Formula & Space group & Case & Functional & Remark & Result \\
\hline
double perovskite ReZnBa$_2$O$_6$ & - & La-on-Ba substitution, 1 in 8 & r²SCAN+rVV10 & doubtful & substitutional energy -1.0 eV \\
VMgO$_3$ & Cmcm & - & PBEsol & - & bulk modulus B 116 GPa \\
Fe$_2$VSc(110) slab & P4/mmm & 8.2 Å film & r²SCAN & doubtful: a missing or small moment may come from starting with too little spin, or none & DOS within ~0.2 eV of E$_F$ 0.771 states/eV per atom \\
Cr$_3$Ti$_5$N$_8$ & P4mm & C-on-N substitution (site 7 of 8), 12.5% C & HSE06 & - & total spin moment per cell 7.183 μ_B; largest local magnetic moment (spin contribution) 2.434 μ_B \\